Simulation summary

Crystal	Space group	System	Method	Result
tetragonal GeNi4TiZn2	P4/mmm, no. 123	P4/mmm order with 100% unlike pairs	DFT-r2SCAN	volume per atom 12 Å³/atom
monoclinic Co4Si4TiV3	Pm, no. 6	-	PET-OMat-S (machine-learned potential)	bulk modulus 195 GPa